Simulation summary

* Ga2PSb in P3m1, (11-20) surface, 6.1 Å film: DFT (PBEsol) calculated band gap 0.3 eV
* Cd2HgZnS4 in Amm2: DFT (PBEsol) calculated band gap 0.6 eV
* BaTaSbO₆ in P312, no. 149, (112̄0) slab, 8.1 Å thick layer: HSE06@PBE calculated band gap 4.2 eV
* wurtzite MgTe, (101̄0) slab, 7.9 Å thick layer: DFT-LDA calculated band gap 2.5 eV [experiment: bulk MgTe (β, wurtzite, P63mc): band gap = 3.49 eV (direct)]